When WMoS4 (space group P-6m2) (-2% uniaxial strain along [11-20]) is calculated with BEEF-vdW (remark: without LO-TO splitting), the ω_max(Γ) is 458 cm^-1. We ran PBEsol on CdZn4Se4Te (space group Imm2) (at 2 GPa) (remark: without LO-TO splitting) and found that its ω_max(Γ) is 235 cm^-1. We ran r2SCAN+D3(BJ) on ZrPt₂S₅Se (space group #156) (in the TiPt₂S₅Se lattice) (remark: without LO-TO splitting) and found that its ω_max(Γ) is 361 cm^-1. When stannite Ag₂ZnSnTe₄ is calculated with r2SCAN (remark: without LO-TO splitting), the ω_max(Γ) is 187 cm^-1. When BaY₂O₂ (space group #139) is calculated with PBEsol (remark: without LO-TO splitting), the ω_max(Γ) is 491 cm^-1. We ran r2SCAN+D4 on LiBaSF (space group P4/nmm) (remark: without LO-TO splitting) and found that its ω_max(Γ) is 445 cm^-1. We ran SevenNet-l3i5 (machine-learned potential) on SrPt₂Ag₃ (space group #191) (remark: without LO-TO splitting) and found that its ω_max(Γ) is 191 cm^-1. We ran MACE-MPA-0 (machine-learned potential) on Heusler ZrPd2Al (space group Fm-3m) (+3% biaxial strain in the (001) plane, other dimensions held) (remark: without LO-TO splitting) and found that its ω_max(Γ) is 202 cm^-1. When Pd₂Al (space group #139) is calculated with MACE-MPA-0 (machine-learned potential) (remark: without LO-TO splitting), the ω_max(Γ) is 255 cm^-1. When CaGeN (space group #129) ([001] axis strained uniaxially by +3%) is calculated with HISS (remark: without LO-TO splitting), the ω_max(Γ) is 744 cm^-1. We ran GFN1-xTB (tight binding) on Sn₂GeSi (space group #5) (remark: without LO-TO splitting) and found that its ω_max(Γ) is 456 cm^-1. We ran r2SCAN on HfTiO4 (space group I41md) (remark: without LO-TO splitting) and found that its ω_max(Γ) is 813 cm^-1. When CaCu₂Sn₂ (space group #12) (-1.5% uniaxial deformation along [001], cell otherwise fixed) is calculated with r2SCAN (remark: without LO-TO splitting), the ω_max(Γ) is 226 cm^-1. When Mo2GaC MAX phase (space group P63/mmc) is calculated with HSEsol (remark: without LO-TO splitting), the ω_max(Γ) is 663 cm^-1. We ran PBEsol on Ga₂Al₃PSb₄ (space group #160) (applied [0001]–[11-20] shear of +3%) (remark: without LO-TO splitting) and found that its ω_max(Γ) is 411 cm^-1. We ran HSE06 on BaLaRu2Ge2 (space group P4mm) (remark: without LO-TO splitting) and found that its ω_max(Γ) is 266 cm^-1. We ran r2SCAN on Li₂YO₆I (space group #148) (P = 8 GPa) (remark: without LO-TO splitting) and found that its ω_max(Γ) is 800 cm^-1. We ran MACE-MPA-0 (machine-learned potential) on Pb₂ZnSn₃Se₆ (space group #12) (in the Pb₂CdSn₃Se₆ lattice) (remark: without LO-TO splitting) and found that its ω_max(Γ) is 241 cm^-1. We ran SevenNet-0 (machine-learned potential) on Hf2Zr3N4 (space group P-3m1) (remark: without LO-TO splitting) and found that its ω_max(Γ) is 524 cm^-1. When Y₄Ga₂Al (space group #166) is calculated with PBEsol (remark: without LO-TO splitting), the ω_max(Γ) is 239 cm^-1. When PbRe2O6 (space group P-31m) is calculated with r2SCAN (remark: without LO-TO splitting), the ω_max(Γ) is 671 cm^-1. We ran PET-OMAD-S (machine-learned potential) on Sc₂Zn (space group #139) (remark: without LO-TO splitting) and found that its ω_max(Γ) is 194 cm^-1. When Mg₂Cd₃S₃Se₂ (space group #160) ((0001)-plane biaxial strain: +3%, cell clamped out of plane) is calculated with HSE06 (remark: without LO-TO splitting), the ω_max(Γ) is 346 cm^-1. When LiScSn₂O₆ (space group #146) ([0001] axis strained uniaxially by +1.2%) is calculated with PBEsol (remark: without LO-TO splitting), the ω_max(Γ) is 666 cm^-1.